Computed values

PBEsol predicts that Cd2F6Sr in P-31m has a conduction-band effective mass of 0.55 m_e. rSCAN predicts that ordered CdS0.5Se0.25Te0.25 in I-42m (remark: doubtful: it includes the strain energy of another functional's geometry) has a ΔE_f of -0.70 eV/atom. LDA predicts that Al3BN2P2 in P-4m2 has a polycrystalline shear modulus in the Voigt-Reuss-Hill approximation of 100.3 GPa, an E_Hill of 247.2 GPa, a single-crystal elastic constant C11 of 312.1 GPa, a single-crystal elastic constant C12 of 41.82 GPa and a single-crystal elastic constant C13 of 113.8 GPa. HSE06 predicts that HfMoGe4 in C2/m has a ΔE_f of -0.23 eV/atom. TASK predicts that ordered In0.8Ga0.2As0.2P0.8 in Imm2 has a calculated E_g (direct) of 1.521 eV. r2SCAN gives AlAs2B4Sb3 in Imm2 a maximum distance from As to its first-shell neighbors of 2.193 Å. LDA gives FeCu2Zn4 in I4/mmm (remark: doubtful: the run may have ended in a false, metastable or unconverged electronic or spin state) a density of states N(E) averaged over approximately E_F ± 0.2 eV of 0.797 states/eV per atom and a highest spin magnetic moment among all atomic sites of 0.000 μ_B. PBEsol predicts that Co4NiPdY6 in I4/mmm (+2.4% uniaxial strain along [100]) has a net spin moment of 0.18 Bohr magnetons per atom. r2SCAN predicts that ordered W0.5Mo0.5Si0.5Ge1.5 in Cm (-1% uniaxial strain along [100]) (remark: without LO-TO splitting) has a top zone-centre optical mode of 359 1/cm. r2SCAN+D3(BJ) gives ordered LaSe0.75S0.25At in Cm a reciprocal of the direction-averaged inverse hole effective mass of 0.692 m_e, a maximum zone-centre phonon frequency ω_max of the modelled cell of 240.4 1/cm and a mixing energy relative to LaSAt and LaSeAt in the R-3m structure of 4.885 meV per atom. LDA (VWN) gives AgCu2Sn in I-4m2 (on the lattice of AgCu2Al) a density of states N(E) averaged over approximately E_F ± 0.2 eV of 0.246 states/eV per atom and a mean magnitude of the group velocity on the Fermi surface of 10.28 10⁵ m/s. r2SCAN gives Fe2NiPt5 in I4/mmm a ΔE_f of -0.29 eV/atom. r2SCAN+SOC gives Ti2Ta3VC4 in C2 a density of states N(E) averaged over approximately E_F ± 0.4 eV of 0.433 states/eV per atom and a mixing energy relative to TiTa2C2 and TiV2C2 in the Immm structure of 16.87 meV per atom. HSE06 predicts that ordered In0.2Ga0.8As0.4Sb0.6 in Imm2 (-1% biaxial strain in the (001) plane) has a cell volume per atom of 27.2 Å^3/atom. HSE06 predicts that LaSn2Y in P4/mmm has a softest optical mode frequency at q = 0 (negative if unstable) of 51.81 1/cm. r2SCAN gives ordered In2S0.5Se2.5 in C2/m a ΔE_f of -0.62 eV/atom.